Simulation summary

Q: What does r2SCAN+rVV10 give for a Cl atom (bonded to Ti of the surface) of reacted SiHCl3 (split into Cl2HSi (on O and Ti) and Cl (on Ti)) on TiO₂(101) (anatase, clean surface) (surface coverage 0.86 nm⁻²) (remark: other products may be lower)?
A: The Cl–Ti(surf) bond length is 2.28 Å and the z − z(top heavy atom of the adsorbate-free surface) is 1.6 Å.